When SrLaZnSbO₆ (F4̄3m, no. 216) is calculated with PBEsol+U, the lowest optical phonon at the zone centre (negative if imaginary) is -222.6 cm⁻¹.
When tetragonal diplatinum silicide is calculated with CHGNet 0.3.0 (machine-learned potential) (remark: doubtful), the lowest optical phonon at the zone centre (negative if imaginary) is 96.20 cm⁻¹.
When a sheet of HfSiTe (+1% biaxial strain in its plane) is calculated with r2SCAN meta-GGA, the lowest optical phonon at the zone centre (negative if imaginary) is 58.76 cm⁻¹.
When Li3Co2AgO6 (C2/m) is calculated with SevenNet-0 (machine-learned potential), the lowest optical phonon at the zone centre (negative if imaginary) is 53.94 cm⁻¹.
When CoNiSi4 (P4/mmm) (+2% uniaxial strain along [001]) is calculated with PET-OMat-S (machine-learned potential), the lowest optical phonon at the zone centre (negative if imaginary) is 165.0 cm⁻¹.
We ran PET-MAD-S 1.6+D3(BJ) (machine-learned potential) on a two-dimensional crystal of BiInBr₆ (+2.4% in-plane biaxial strain) and found that its lowest optical phonon at the zone centre (negative if imaginary) is 30.76 cm⁻¹.
We ran DFT (PBEsol) on InGaO₃ (R3̄, no. 148) and found that its lowest optical phonon at the zone centre (negative if imaginary) is 131.8 cm⁻¹, its mean electronic relative permittivity is 4.776 and its long-wavelength refractive index (mean over directions) is 2.185.
When GeHfO₄ (F4̄3m, no. 216) is calculated with r2SCAN+D3(BJ)-ATM, the lowest optical phonon at the zone centre (negative if imaginary) is -32.37 cm⁻¹, the mean electronic relative permittivity is 2.213, the long-wavelength refractive index (mean over directions) is 1.488 and the birefringence (extraordinary less ordinary index) is 0.000.
When wurtzite cadmium sulfide (P6₃mc, no. 186) is calculated with SevenNet-l3i5 (machine-learned potential), the lowest optical phonon at the zone centre (negative if imaginary) is 40.46 cm⁻¹.
When zinc silicate (Pbam, no. 55) is calculated with DFT (PBEsol), the lowest optical phonon at the zone centre (negative if imaginary) is 80.95 cm⁻¹, the mean electronic relative permittivity is 4.220 and the long-wavelength refractive index (mean over directions) is 2.054. Experimentally, Zn2SiO4 (willemite, R-3) has a refractive index of 1.691 (at 589 nm).
When Ge2O3 (P21/c) is calculated with MACE-MPA-0 (machine-learned potential), the lowest optical phonon at the zone centre (negative if imaginary) is 83.04 cm⁻¹.
When Co₆IrNi (P6̄m2, no. 187) is calculated with PET-OMat-S (machine-learned potential), the lowest optical phonon at the zone centre (negative if imaginary) is 106.8 cm⁻¹.